- tetragonal intermetallic FePdAu (space group No. 107), 197Au Mössbauer spectrum: DFT-r2SCAN quadrupole splitting (Au) 0.37 mm/s, field gradient Vzz (Au) 3.46 ×10²¹ V/m², field gradient's asymmetry (Au) 0.00
- orthorhombic ruthenium iridium oxide Ru3IrO8 (space group No. 71), 193Ir Mössbauer spectrum: DFT-r2SCAN quadrupole splitting (Ir) -3.44 mm/s, field gradient Vzz (Ir) -19.9 ×10²¹ V/m², field gradient's asymmetry (Ir) 0.87
- hexagonal strontium palladium gold antimonide Sr2PdAuSb2 (space group No. 187), 197Au Mössbauer spectrum: r²SCAN+rVV10 quadrupole splitting (Au) 3.63 mm/s, field gradient Vzz (Au) 34.2 ×10²¹ V/m², field gradient's asymmetry (Au) 0.00
- triclinic C19H8AuCl10Tl (space group No. 2), 197Au Mössbauer spectrum: r²SCAN+rVV10 quadrupole splitting (Au) -9.73 mm/s, field gradient Vzz (Au) -91.4 ×10²¹ V/m², field gradient's asymmetry (Au) 0.14